Within r2SCAN+rVV10, MgWO4(010) covered by ZnWO4(010) is found to have a W_sep of 1.54 J/m2, a minimum atom–atom distance between film and substrate of 2.14 Å and an interface dipole barrier of 0.251 eV.

Li3Sb(111) covered by VB2(10-11) was studied in r2SCAN+rVV10 (remark: this method failed a lab check: work of separation), where its W_sep equals 1.36 J/m2.

Within r2SCAN+rVV10, MgO(100) covered by LiCl(100) is found to have a W_sep of 0.325 J/m2, a minimum atom–atom distance between film and substrate of 2.01 Å and an interface dipole barrier of 0.531 eV.

CaMg2N2(0001) covered by MgCl2(0001) was studied in r2SCAN+rVV10, where its W_sep equals 0.235 J/m2, its minimum atom–atom distance between film and substrate equals 2.94 Å and its interface dipole barrier equals -0.849 eV.

Within r2SCAN+rVV10, Pm-3m BaNbO3(111) on Fm-3m Au(111) is found to have a W_sep of 2.97 J/m2, a minimum atom–atom distance between film and substrate of 2.74 Å and a junction contact potential of -1.07 eV.

CaMg2Sb2(0001) covered by NaBr(100) was studied in r2SCAN+rVV10, where its W_sep equals 0.410 J/m2, its minimum atom–atom distance between film and substrate equals 2.75 Å and its interface dipole barrier equals -0.912 eV.

TiN(100) covered by Li(100) was studied in r2SCAN+rVV10, where its W_sep equals 1.45 J/m2, its minimum atom–atom distance between film and substrate equals 1.94 Å and its junction contact potential equals 0.244 eV.

Within r2SCAN+rVV10, Pt2B(0001) covered by WC(11-20) is found to have a W_sep of 4.53 J/m2, a minimum atom–atom distance between film and substrate of 2.13 Å and a junction contact potential of -0.690 eV.

P63/mmc Ru(10-10) on P6/mmm NdGa2(10-11) was studied in r2SCAN+rVV10, where its W_sep equals 3.68 J/m2, its minimum atom–atom distance between film and substrate equals 2.52 Å and its junction contact potential equals 0.854 eV.

Within r2SCAN+rVV10, hexagonal CdS(0001)A covered by ZnGeO3(0001) is found to have a W_sep of 1.00 J/m2, a minimum atom–atom distance between film and substrate of 2.31 Å and an interface dipole barrier of -0.0622 eV.

SiO2(101) (P4_12_12) covered by Ba5Ta4O15(0001) was studied in r2SCAN+rVV10, where its W_sep equals 0.397 J/m2, its minimum atom–atom distance between film and substrate equals 2.55 Å and its interface dipole barrier equals -2.25 eV.

Within r2SCAN+rVV10, BiO2(100) covered by NaMgF3(010) is found to have a W_sep of 0.621 J/m2, a minimum atom–atom distance between film and substrate of 2.22 Å and an interface dipole barrier of 0.922 eV.